Relaxed structures from a DFT study of Si3H8 adsorbed on Si-terminated tetragonal MoSi2(112) precovered with 4.0 PF3 per nm²

They can include metastable forms and reference structures, such as a clean host or a free molecule. Learned potentials proposed many of the starting structures, and made any amorphous part.

A slab (F15H8Mo24P5Si63), relaxed in rev-vdW-DF2 with the first 48 atoms held:
115
Lattice="12.8556 0 0 -3.222 9.6417 0 0 0 30" pbc="T T F"
Si 3.178 3.18 6
Si 9.606 3.18 6
Si -0.039 6.394 6
Si 6.389 6.394 6
Si 3.172 9.608 6
Si 9.6 9.608 6
Si 5.609 2.397 6.673
Si 12.036 2.397 6.673
Si 2.392 5.611 6.673
Si 8.82 5.611 6.673
Si -0.825 8.825 6.673
Si 5.603 8.825 6.673
Mo 1.581 1.583 7.321
Mo 8.009 1.583 7.321
Mo 4.793 4.797 7.321
Mo 11.22 4.797 7.321
Mo 1.576 8.011 7.321
Mo 8.004 8.011 7.321
Si 3.982 0.769 7.968
Si 10.41 0.769 7.968
Si 0.765 3.983 7.968
Si 7.193 3.983 7.968
Si 3.977 7.197 7.968
Si 10.404 7.197 7.968
Si 3.196 3.199 8.641
Si 9.624 3.199 8.641
Si -0.02 6.413 8.641
Si 6.407 6.413 8.641
Si 3.191 9.627 8.641
Si 9.619 9.627 8.641
Mo 5.597 2.385 9.289
Mo 12.024 2.385 9.289
Mo 2.38 5.599 9.289
Mo 8.808 5.599 9.289
Mo -0.836 8.813 9.289
Mo 5.591 8.813 9.289
Si 1.57 1.571 9.937
Si 7.997 1.571 9.937
Si 4.781 4.785 9.937
Si 11.209 4.785 9.937
Si 1.564 7.999 9.937
Si 7.992 7.999 9.937
Si 4 0.787 10.609
Si 10.428 0.787 10.609
Si 0.784 4.001 10.609
Si 7.212 4.001 10.609
Si 3.995 7.215 10.609
Si 10.423 7.215 10.609
Mo 6.405 0.015 11.329
Mo 3.18 3.16 11.273
Mo -0.036 6.449 11.336
Mo 6.41 6.356 11.28
Mo 9.614 9.587 11.274
Mo 9.607 3.226 11.361
Si 5.519 2.447 11.845
Si 12.043 2.399 11.849
Si 8.754 5.667 11.779
Si -0.894 8.892 11.813
Si 2.389 5.6 11.912
Si 5.617 8.781 11.903
Si 8.182 1.506 12.505
Si -1.439 4.807 12.627
Si 1.819 8.009 12.591
Si 1.591 1.556 12.727
Si 8.006 7.972 12.711
Si 4.796 4.755 12.75
Mo 10.505 0.746 13.119
Mo 4.084 7.171 13.143
Mo 0.842 3.987 13.164
Mo 3.932 0.764 13.28
Mo 7.194 3.929 13.335
Mo 10.372 7.221 13.311
Si 3.199 3.168 13.845
Si 9.598 9.57 13.837
Si 6.273 1.403 13.893
Si 6.408 6.356 13.853
Si -0.138 7.942 13.866
Si 9.389 5.041 13.952
Si 9.607 2.802 14.074
Si -0.448 2.207 14.331
Si 5.976 8.66 14.437
Si 2.742 5.454 14.466
Si 0.137 5.774 14.749
Si 3.478 8.887 14.833
P 3.62 0.833 15.611
P 6.838 3.968 15.666
P 10.094 7.309 15.651
F 2.213 1.207 16.248
H -0.576 2.086 16.343
F 5.448 4.363 16.309
F 8.669 7.658 16.261
F 4.468 1.818 16.524
F 0.673 9.189 16.524
F 7.12 2.685 16.569
F 7.719 4.951 16.558
F 10.349 6.03 16.576
F -1.941 8.31 16.568
P 1.444 5.685 16.698
P 4.661 8.922 16.791
H 10.121 2.703 17.212
F 1.783 4.229 17.229
F 8.879 0.425 17.252
F 2.604 6.556 17.369
F 5.33 7.617 17.375
Si 11.524 2.437 17.647
F 0.414 6.063 17.87
F 3.655 9.163 18
H -0.726 3.708 18.128
H 8.186 9.031 18.525
H 2.103 0.209 18.865
Si 11.81 0.675 19.169
Si 1.168 0.617 19.95
H 10.876 0.95 20.307
H 1.539 1.977 20.44
H -1.953 9.289 21.081

A slab (F15H8Mo24P5Si63), relaxed in rev-vdW-DF2 with the first 48 atoms held:
115
Lattice="12.8556 0 0 -3.222 9.6417 0 0 0 30" pbc="T T F"
Si 3.178 3.18 6
Si 9.606 3.18 6
Si -0.039 6.394 6
Si 6.389 6.394 6
Si 3.172 9.608 6
Si 9.6 9.608 6
Si 5.609 2.397 6.673
Si 12.036 2.397 6.673
Si 2.392 5.611 6.673
Si 8.82 5.611 6.673
Si -0.825 8.825 6.673
Si 5.603 8.825 6.673
Mo 1.581 1.583 7.321
Mo 8.009 1.583 7.321
Mo 4.793 4.797 7.321
Mo 11.22 4.797 7.321
Mo 1.576 8.011 7.321
Mo 8.004 8.011 7.321
Si 3.982 0.769 7.968
Si 10.41 0.769 7.968
Si 0.765 3.983 7.968
Si 7.193 3.983 7.968
Si 3.977 7.197 7.968
Si 10.404 7.197 7.968
Si 3.196 3.199 8.641
Si 9.624 3.199 8.641
Si -0.02 6.413 8.641
Si 6.407 6.413 8.641
Si 3.191 9.627 8.641
Si 9.619 9.627 8.641
Mo 5.597 2.385 9.289
Mo 12.024 2.385 9.289
Mo 2.38 5.599 9.289
Mo 8.808 5.599 9.289
Mo -0.836 8.813 9.289
Mo 5.591 8.813 9.289
Si 1.57 1.571 9.937
Si 7.997 1.571 9.937
Si 4.781 4.785 9.937
Si 11.209 4.785 9.937
Si 1.564 7.999 9.937
Si 7.992 7.999 9.937
Si 4 0.787 10.609
Si 10.428 0.787 10.609
Si 0.784 4.001 10.609
Si 7.212 4.001 10.609
Si 3.995 7.215 10.609
Si 10.423 7.215 10.609
Mo 3.162 3.191 11.311
Mo 9.622 3.176 11.297
Mo -0.01 6.374 11.321
Mo 6.392 6.404 11.272
Mo 3.194 9.614 11.29
Mo 9.598 9.634 11.347
Si 5.609 2.393 11.837
Si 11.963 2.43 11.798
Si 8.813 5.615 11.83
Si -0.819 8.804 11.841
Si 2.383 5.629 11.863
Si 5.611 8.817 11.933
Si 1.706 1.541 12.597
Si 4.868 4.777 12.624
Si 8.031 1.556 12.662
Si 11.243 4.771 12.704
Si 1.625 7.999 12.662
Si 7.959 7.969 12.71
Mo 4.026 7.232 13.129
Mo 4.035 0.775 13.165
Mo 7.225 4.001 13.158
Mo 10.445 7.193 13.163
Mo 10.431 0.81 13.284
Mo 0.847 4.066 13.364
Si 3.286 3.052 13.899
Si 9.582 3.131 13.88
Si 6.452 6.338 13.878
Si -0.082 6.381 13.879
Si 3.182 9.516 13.901
Si -0.272 1.954 14.038
Si 9.583 9.327 13.988
Si 5.982 2.182 14.337
Si 3.022 5.385 14.302
Si 9.102 5.433 14.342
Si -0.517 8.662 14.372
Si 5.665 8.551 14.56
P 10.22 0.61 15.71
P 0.66 4.111 15.71
F 11.197 1.736 16.414
F -0.75 4.277 16.408
F 8.971 1.126 16.566
F 1.175 2.881 16.586
F 1.387 5.22 16.614
P 5.308 2.097 16.699
P 8.641 5.217 16.704
P -0.763 8.171 16.654
F 7.624 9.128 16.666
H 4.812 6.414 16.949
H 3.399 8.394 16.971
F 4.693 3.467 17.171
F 7.275 4.58 17.153
F -1.499 6.883 17.18
F 4.201 1.132 17.277
F 8.534 6.581 17.466
F 0.568 8.04 17.477
F -1.503 9.253 17.519
F 9.607 4.441 17.662
F 6.401 1.903 17.813
Si 4.295 7.529 17.804
H 5.44 8.349 18.299
H 1.972 5.854 19.261
Si 3.108 6.737 19.668
H 1.387 9.391 20.018
H 4.028 5.938 20.539
Si 2.299 8.577 20.878
H 3.439 9.445 21.299
H 1.545 8.154 22.096

A slab (F15H8Mo24P5Si63), relaxed in rev-vdW-DF2 with the first 48 atoms held:
115
Lattice="12.8556 0 0 -3.222 9.6417 0 0 0 30" pbc="T T F"
Si 3.178 3.18 6
Si 9.606 3.18 6
Si -0.039 6.394 6
Si 6.389 6.394 6
Si 3.172 9.608 6
Si 9.6 9.608 6
Si 5.609 2.397 6.673
Si 12.036 2.397 6.673
Si 2.392 5.611 6.673
Si 8.82 5.611 6.673
Si -0.825 8.825 6.673
Si 5.603 8.825 6.673
Mo 1.581 1.583 7.321
Mo 8.009 1.583 7.321
Mo 4.793 4.797 7.321
Mo 11.22 4.797 7.321
Mo 1.576 8.011 7.321
Mo 8.004 8.011 7.321
Si 3.982 0.769 7.968
Si 10.41 0.769 7.968
Si 0.765 3.983 7.968
Si 7.193 3.983 7.968
Si 3.977 7.197 7.968
Si 10.404 7.197 7.968
Si 3.196 3.199 8.641
Si 9.624 3.199 8.641
Si -0.02 6.413 8.641
Si 6.407 6.413 8.641
Si 3.191 9.627 8.641
Si 9.619 9.627 8.641
Mo 5.597 2.385 9.289
Mo 12.024 2.385 9.289
Mo 2.38 5.599 9.289
Mo 8.808 5.599 9.289
Mo -0.836 8.813 9.289
Mo 5.591 8.813 9.289
Si 1.57 1.571 9.937
Si 7.997 1.571 9.937
Si 4.781 4.785 9.937
Si 11.209 4.785 9.937
Si 1.564 7.999 9.937
Si 7.992 7.999 9.937
Si 4 0.787 10.609
Si 10.428 0.787 10.609
Si 0.784 4.001 10.609
Si 7.212 4.001 10.609
Si 3.995 7.215 10.609
Si 10.423 7.215 10.609
Mo 3.215 3.157 11.3
Mo 6.399 6.367 11.271
Mo 9.625 9.579 11.268
Mo 6.383 0.002 11.366
Mo 9.587 3.225 11.367
Mo -0.053 6.437 11.358
Si 5.554 2.454 11.782
Si 2.401 5.579 11.841
Si 8.744 5.7 11.784
Si -0.896 8.899 11.789
Si 12.059 2.33 11.946
Si 5.635 8.768 11.963
Si -1.468 4.709 12.526
Si 8.175 1.504 12.552
Si 1.723 7.945 12.554
Si 4.828 4.769 12.669
Si 1.564 1.549 12.764
Si 7.996 7.982 12.78
Mo 10.493 0.736 13.128
Mo 0.856 3.967 13.123
Mo 4.03 7.154 13.131
Mo 4.022 0.796 13.34
Mo 7.203 4.037 13.327
Mo 10.43 7.226 13.319
Si 6.352 6.41 13.841
Si 9.593 9.605 13.843
Si 3.143 3.128 13.863
Si 9.448 5.011 13.927
Si 6.225 1.862 13.971
Si -0.226 8.281 13.97
Si -0.036 6.023 14.084
Si 3.233 9.253 14.075
Si 9.602 2.756 14.194
Si 2.761 5.401 14.374
Si -0.458 2.237 14.582
Si 6.122 8.64 14.705
P 3.773 0.873 15.68
P 6.955 4.144 15.661
P 10.211 7.253 15.66
F 2.356 1.163 16.329
F 5.566 4.556 16.311
F 8.832 7.59 16.356
F 7.844 5.114 16.549
F 10.546 5.956 16.526
F -1.752 8.227 16.549
F 4.574 1.93 16.561
F 7.199 2.861 16.573
F 0.924 9.262 16.588
P 2.205 5.139 16.69
H 12.358 0.534 16.88
H 9.989 2.958 16.91
F 1.459 3.846 17.162
F 3.75 8.053 17.176
F 1.254 6.242 17.267
F 8.306 0.35 17.657
F 3.344 5.193 17.761
P 5.191 8.402 17.807
Si 10.748 2.872 18.201
Si 11.925 0.844 18.279
H -1.158 4.023 18.259
H 7.799 9.375 18.728
H 1.878 1.994 19.261
H 9.783 2.991 19.334
F 4.717 8.345 19.339
H -1.518 9.233 19.567
Si 0.963 0.885 19.664
H 0.552 1.102 21.083

A slab (F15H8Mo24P5Si63), relaxed in rev-vdW-DF2 with the first 48 atoms held:
115
Lattice="12.8556 0 0 -3.222 9.6417 0 0 0 30" pbc="T T F"
Si 3.178 3.18 6
Si 9.606 3.18 6
Si -0.039 6.394 6
Si 6.389 6.394 6
Si 3.172 9.608 6
Si 9.6 9.608 6
Si 5.609 2.397 6.673
Si 12.036 2.397 6.673
Si 2.392 5.611 6.673
Si 8.82 5.611 6.673
Si -0.825 8.825 6.673
Si 5.603 8.825 6.673
Mo 1.581 1.583 7.321
Mo 8.009 1.583 7.321
Mo 4.793 4.797 7.321
Mo 11.22 4.797 7.321
Mo 1.576 8.011 7.321
Mo 8.004 8.011 7.321
Si 3.982 0.769 7.968
Si 10.41 0.769 7.968
Si 0.765 3.983 7.968
Si 7.193 3.983 7.968
Si 3.977 7.197 7.968
Si 10.404 7.197 7.968
Si 3.196 3.199 8.641
Si 9.624 3.199 8.641
Si -0.02 6.413 8.641
Si 6.407 6.413 8.641
Si 3.191 9.627 8.641
Si 9.619 9.627 8.641
Mo 5.597 2.385 9.289
Mo 12.024 2.385 9.289
Mo 2.38 5.599 9.289
Mo 8.808 5.599 9.289
Mo -0.836 8.813 9.289
Mo 5.591 8.813 9.289
Si 1.57 1.571 9.937
Si 7.997 1.571 9.937
Si 4.781 4.785 9.937
Si 11.209 4.785 9.937
Si 1.564 7.999 9.937
Si 7.992 7.999 9.937
Si 4 0.787 10.609
Si 10.428 0.787 10.609
Si 0.784 4.001 10.609
Si 7.212 4.001 10.609
Si 3.995 7.215 10.609
Si 10.423 7.215 10.609
Mo 3.163 3.192 11.313
Mo 9.622 3.178 11.296
Mo -0.009 6.374 11.32
Mo 6.391 6.404 11.272
Mo 3.194 9.614 11.291
Mo 9.6 9.632 11.344
Si 5.61 2.393 11.838
Si 11.964 2.428 11.8
Si 8.813 5.615 11.833
Si -0.82 8.804 11.841
Si 2.383 5.629 11.863
Si 5.612 8.818 11.921
Si 1.702 1.541 12.6
Si 4.869 4.777 12.624
Si 8.033 1.556 12.661
Si 11.244 4.771 12.701
Si 1.623 7.999 12.662
Si 7.959 7.966 12.713
Mo 4.024 7.233 13.134
Mo 4.033 0.774 13.163
Mo 7.229 4.002 13.162
Mo 10.445 7.192 13.167
Mo 10.436 0.812 13.267
Mo 0.848 4.065 13.365
Si 3.285 3.05 13.9
Si 9.585 3.121 13.881
Si 6.45 6.332 13.88
Si -0.077 6.38 13.879
Si 3.177 9.516 13.904
Si -0.281 1.956 14.047
Si 9.58 9.33 13.985
Si 5.984 2.181 14.337
Si 3.023 5.383 14.304
Si 9.119 5.417 14.35
Si -0.519 8.662 14.372
Si 5.689 8.556 14.514
P 10.183 0.551 15.697
P 0.662 4.094 15.711
F 11.172 1.669 16.418
F -0.752 4.229 16.404
F 8.939 1.089 16.554
F 1.196 2.867 16.579
F 1.365 5.21 16.622
P 5.289 2.108 16.687
P 8.738 5.135 16.732
P -0.729 8.176 16.66
F 7.588 9.062 16.66
H 5.53 6.579 16.8
F 4.103 1.221 17.23
F 4.772 3.511 17.176
F 7.429 4.389 17.185
F -1.433 6.872 17.195
H 3.988 8.357 17.405
F 8.522 6.498 17.478
F 0.614 8.085 17.468
F -1.491 9.242 17.525
F 9.754 4.457 17.713
F 6.347 1.806 17.809
Si 4.623 7.088 17.877
H 3.548 6.073 18.1
H 8.604 8.838 19.248
H 9.976 0.777 19.366
Si 5.799 7.409 19.885
Si 7.34 9.182 19.962
H 6.506 6.128 20.216
H 4.78 7.639 20.959
H 7.666 9.453 21.395

A slab (F15H8Mo24P5Si63), relaxed in rev-vdW-DF2 with the first 48 atoms held:
115
Lattice="12.8556 0 0 -3.222 9.6417 0 0 0 30" pbc="T T F"
Si 3.178 3.18 6
Si 9.606 3.18 6
Si -0.039 6.394 6
Si 6.389 6.394 6
Si 3.172 9.608 6
Si 9.6 9.608 6
Si 5.609 2.397 6.673
Si 12.036 2.397 6.673
Si 2.392 5.611 6.673
Si 8.82 5.611 6.673
Si -0.825 8.825 6.673
Si 5.603 8.825 6.673
Mo 1.581 1.583 7.321
Mo 8.009 1.583 7.321
Mo 4.793 4.797 7.321
Mo 11.22 4.797 7.321
Mo 1.576 8.011 7.321
Mo 8.004 8.011 7.321
Si 3.982 0.769 7.968
Si 10.41 0.769 7.968
Si 0.765 3.983 7.968
Si 7.193 3.983 7.968
Si 3.977 7.197 7.968
Si 10.404 7.197 7.968
Si 3.196 3.199 8.641
Si 9.624 3.199 8.641
Si -0.02 6.413 8.641
Si 6.407 6.413 8.641
Si 3.191 9.627 8.641
Si 9.619 9.627 8.641
Mo 5.597 2.385 9.289
Mo 12.024 2.385 9.289
Mo 2.38 5.599 9.289
Mo 8.808 5.599 9.289
Mo -0.836 8.813 9.289
Mo 5.591 8.813 9.289
Si 1.57 1.571 9.937
Si 7.997 1.571 9.937
Si 4.781 4.785 9.937
Si 11.209 4.785 9.937
Si 1.564 7.999 9.937
Si 7.992 7.999 9.937
Si 4 0.787 10.609
Si 10.428 0.787 10.609
Si 0.784 4.001 10.609
Si 7.212 4.001 10.609
Si 3.995 7.215 10.609
Si 10.423 7.215 10.609
Mo 3.203 3.152 11.267
Mo 6.427 6.37 11.3
Mo 9.611 9.579 11.272
Mo 6.379 0.01 11.358
Mo 9.594 3.215 11.362
Mo -0.058 6.44 11.365
Si 5.536 2.474 11.788
Si 8.766 5.667 11.782
Si 5.612 8.79 11.844
Si -0.899 8.913 11.786
Si 12.067 2.338 11.966
Si 2.416 5.543 11.956
Si -1.471 4.718 12.549
Si 1.74 7.923 12.53
Si 8.157 1.516 12.553
Si 8.041 7.982 12.668
Si 1.57 1.555 12.781
Si 4.776 4.764 12.768
Mo 10.461 0.724 13.13
Mo 0.843 3.948 13.122
Mo 4.065 7.179 13.123
Mo 4.008 0.808 13.32
Mo 7.24 4.008 13.337
Mo 10.421 7.254 13.329
Si 3.16 3.186 13.839
Si 9.56 9.627 13.845
Si 6.356 6.339 13.865
Si -0.197 8.249 13.942
Si 6.21 1.854 13.968
Si 9.441 5.084 13.972
Si 9.677 2.833 14.06
Si 3.176 9.238 14.075
Si -0.027 5.988 14.156
Si 5.968 8.609 14.378
Si 2.773 5.442 14.623
Si -0.299 2.216 14.726
P 3.79 0.886 15.657
P 7.03 4.073 15.68
P 10.187 7.357 15.664
F 2.397 1.169 16.349
F 8.79 7.721 16.325
F 5.647 4.444 16.353
F 4.626 1.927 16.525
F -1.808 8.36 16.544
F 7.346 2.795 16.573
F 7.909 5.074 16.552
F 10.489 6.084 16.573
F 0.969 9.27 16.551
P 5.393 8.339 16.7
H 1.4 3.449 16.899
H 0.512 6.657 16.853
F 10.085 1.592 17.072
F 4.64 7.057 17.191
F 4.449 9.451 17.27
H 3.492 4.373 17.718
F 11.366 3.486 17.809
F 6.538 8.396 17.768
P 11.446 1.891 17.876
Si 2.046 4.178 18.037
Si 0.974 6.252 18.219
H 1.905 7.302 18.736
H -0.221 6.184 19.113
F 10.8 1.737 19.334
H 2.594 1.524 19.717
Si 1.927 2.839 19.962
H 0.507 2.584 20.349
H 2.608 3.519 21.104

A slab (F15H8Mo24P5Si63), relaxed in rev-vdW-DF2 with the first 48 atoms held:
115
Lattice="12.8556 0 0 -3.222 9.6417 0 0 0 30" pbc="T T F"
Si 3.178 3.18 6
Si 9.606 3.18 6
Si -0.039 6.394 6
Si 6.389 6.394 6
Si 3.172 9.608 6
Si 9.6 9.608 6
Si 5.609 2.397 6.672
Si 12.036 2.397 6.672
Si 2.392 5.611 6.672
Si 8.82 5.611 6.672
Si -0.825 8.824 6.672
Si 5.603 8.824 6.672
Mo 1.581 1.583 7.32
Mo 8.009 1.583 7.32
Mo 4.793 4.797 7.32
Mo 11.22 4.797 7.32
Mo 1.576 8.01 7.32
Mo 8.004 8.01 7.32
Si 3.982 0.769 7.968
Si 10.41 0.769 7.968
Si 0.765 3.983 7.968
Si 7.193 3.983 7.968
Si 3.977 7.197 7.968
Si 10.404 7.197 7.968
Si 3.196 3.199 8.641
Si 9.624 3.199 8.641
Si -0.02 6.413 8.641
Si 6.407 6.413 8.641
Si 3.191 9.627 8.641
Si 9.619 9.627 8.641
Mo 5.597 2.385 9.289
Mo 12.024 2.385 9.289
Mo 2.38 5.599 9.289
Mo 8.808 5.599 9.289
Mo -0.836 8.813 9.289
Mo 5.591 8.813 9.289
Si 1.57 1.571 9.937
Si 7.997 1.571 9.937
Si 4.781 4.785 9.937
Si 11.209 4.785 9.937
Si 1.564 7.999 9.937
Si 7.992 7.999 9.937
Si 4 0.787 10.609
Si 10.428 0.787 10.609
Si 0.784 4.001 10.609
Si 7.212 4.001 10.609
Si 3.995 7.215 10.609
Si 10.423 7.215 10.609
Mo 3.163 3.191 11.303
Mo 9.622 3.18 11.293
Mo -0.011 6.374 11.315
Mo 6.396 6.406 11.273
Mo 3.19 9.613 11.265
Mo 9.599 9.637 11.346
Si 11.96 2.432 11.8
Si 8.812 5.615 11.827
Si -0.813 8.809 11.835
Si 5.617 2.386 11.876
Si 2.385 5.627 11.871
Si 5.606 8.824 11.933
Si 1.712 1.547 12.594
Si 4.864 4.775 12.637
Si 8.004 1.552 12.717
Si 11.241 4.772 12.703
Si 1.628 8.003 12.669
Si 7.961 7.973 12.708
Mo 4.021 7.232 13.117
Mo 4.041 0.778 13.165
Mo 7.226 4.009 13.16
Mo -2.405 7.198 13.158
Mo 10.436 0.806 13.289
Mo 0.845 4.074 13.366
Si 3.285 3.058 13.899
Si 9.589 3.143 13.874
Si -0.077 6.393 13.864
Si 6.447 6.357 13.883
Si 3.208 9.551 13.869
Si -0.261 1.957 14.035
Si 9.586 9.33 13.984
Si 3.028 5.391 14.326
Si 9.083 5.46 14.339
Si 5.939 2.237 14.401
Si -0.525 8.667 14.358
Si 5.587 8.6 14.562
P 10.254 0.619 15.714
P 0.6 4.179 15.709
F 11.267 1.699 16.426
F -0.836 4.322 16.364
F 9.024 1.135 16.588
F 1.121 2.983 16.622
F 1.267 5.33 16.603
F 7.618 9.089 16.634
P 8.601 5.283 16.694
P -0.595 8.322 16.667
H 4.883 6.412 16.758
F 7.143 4.969 17.168
H 3.49 8.343 17.207
F 0.823 8.368 17.335
F 4.561 3.416 17.426
F -1.187 7.06 17.392
P 5.172 1.941 17.474
F 8.861 6.596 17.507
F -1.307 9.458 17.482
F 9.401 4.253 17.558
Si 4.422 7.35 17.828
F 6.592 2.303 18.094
H 5.598 8.087 18.382
F 4.469 1.493 18.839
H 2.419 5.164 19.057
Si 3.376 6.187 19.582
H 1.055 8.254 20.237
H 4.431 5.473 20.368
Si 2.229 7.691 20.969
H 3.126 8.821 21.356
H 1.737 7.024 22.211

A slab (F15Mo24P5Si60), relaxed in rev-vdW-DF2 with the first 48 atoms held:
104
Lattice="12.8556 0 0 -3.222 9.6417 0 0 0 30" pbc="T T F"
Si 3.178 3.18 6
Si 9.606 3.18 6
Si -0.039 6.394 6
Si 6.389 6.394 6
Si 3.172 9.608 6
Si 9.6 9.608 6
Si 5.609 2.397 6.673
Si 12.036 2.397 6.673
Si 2.392 5.611 6.673
Si 8.82 5.611 6.673
Si -0.825 8.825 6.673
Si 5.603 8.825 6.673
Mo 1.581 1.583 7.321
Mo 8.009 1.583 7.321
Mo 4.793 4.797 7.321
Mo 11.22 4.797 7.321
Mo 1.576 8.011 7.321
Mo 8.004 8.011 7.321
Si 3.982 0.769 7.968
Si 10.41 0.769 7.968
Si 0.765 3.983 7.968
Si 7.193 3.983 7.968
Si 3.977 7.197 7.968
Si 10.404 7.197 7.968
Si 3.196 3.199 8.641
Si 9.624 3.199 8.641
Si -0.02 6.413 8.641
Si 6.407 6.413 8.641
Si 3.191 9.627 8.641
Si 9.619 9.627 8.641
Mo 5.597 2.385 9.289
Mo 12.024 2.385 9.289
Mo 2.38 5.599 9.289
Mo 8.808 5.599 9.289
Mo -0.836 8.813 9.289
Mo 5.591 8.813 9.289
Si 1.57 1.571 9.937
Si 7.997 1.571 9.937
Si 4.781 4.785 9.937
Si 11.209 4.785 9.937
Si 1.564 7.999 9.937
Si 7.992 7.999 9.937
Si 4 0.787 10.609
Si 10.428 0.787 10.609
Si 0.784 4.001 10.609
Si 7.212 4.001 10.609
Si 3.995 7.215 10.609
Si 10.423 7.215 10.609
Mo 6.406 0.016 11.331
Mo 3.182 3.165 11.264
Mo -0.043 6.444 11.322
Mo 6.41 6.358 11.28
Mo 9.613 9.583 11.258
Mo 9.607 3.221 11.356
Si 5.52 2.456 11.845
Si 8.754 5.662 11.782
Si -0.897 8.903 11.798
Si -0.796 2.381 11.887
Si 2.386 5.598 11.909
Si 5.616 8.78 11.905
Si 8.184 1.507 12.507
Si -1.452 4.785 12.598
Si 1.824 8.011 12.596
Si 1.577 1.564 12.746
Si 8.018 7.97 12.717
Si 4.786 4.754 12.771
Mo 10.511 0.743 13.125
Mo 0.838 3.996 13.161
Mo 4.08 7.173 13.152
Mo 3.935 0.785 13.266
Mo 7.196 3.932 13.329
Mo 10.39 7.213 13.327
Si 3.199 3.182 13.837
Si 6.41 6.354 13.847
Si 9.626 9.591 13.812
Si 6.274 1.395 13.891
Si -0.143 8.044 13.859
Si 9.384 5.043 13.96
Si 9.604 2.805 14.076
Si -0.476 2.225 14.406
Si 5.978 8.654 14.425
Si 2.684 5.474 14.476
Si -0.021 5.844 14.612
Si 3.521 8.894 14.864
P 3.648 0.852 15.604
P 6.828 3.983 15.661
P 10.082 7.328 15.673
F 2.243 1.195 16.248
F 5.431 4.368 16.292
F 8.675 7.75 16.268
F 4.492 1.844 16.512
F 7.691 4.987 16.544
F 0.731 9.205 16.502
F 7.126 2.711 16.569
P 1.308 5.758 16.638
F 10.272 6.041 16.593
F -1.9 8.294 16.569
P 4.676 8.97 16.829
F 8.918 0.459 17.244
F 1.473 4.276 17.17
F 2.501 6.51 17.402
F 5.337 7.661 17.399
F 0.237 6.229 17.735
F 3.68 9.231 18.031
